the aqueous cleavage of the Si-Ge bond of SiH2(OH)-Ge(GeH3)3 (a cluster model of SiGe) by OH⁻, 3 further explicit waters, etchant at 1 mol/L, an alternative to the lowest path found, direct path with no adduct / r2SCAN-D4/SMD//B3LYP-D4 (remark: this method missed its lab check; ωB97M-V's barriers for Ge and SiGe are far above those from measured etch rates) / Gibbs free energy of activation ΔG‡ at 25 °C for the greatest climb from the reactants or any previously reached minimum: 59.4 kJ/mol
the aqueous cleavage of the Si-C bond of Si(OH)3-CH2CH2SiH3 (a cluster model of SiC or SiCO) by OH⁻, 3 further explicit waters, etchant at 1 mol/L, associative path / PBE0-D3(BJ)/SMD//B3LYP-D4 (remark: this method missed its lab check) / Gibbs free energy of activation ΔG‡ at 25 °C for the greatest climb from the reactants or any previously reached minimum: 146.5 kJ/mol / log10 of the Eyring rate constant per bond (s⁻¹) at 25 °C and 1 M etchant: -12.9